Calculated properties

According to HSE06, SrCdAsF (P4/nmm) (remark: or more) has a maximum effective mass of holes over all directions with the HSE06 hybrid functional of 50 mₑ. At the HSE06 level, Cd$_{8}$F$_{11}$Te$_{5}$Tl$_{5}$ (P$\bar{4}$m2) (carriers: holes) (remark: or more) shows a maximum effective mass of holes over all directions with the HSE06 hybrid functional of 50 mₑ.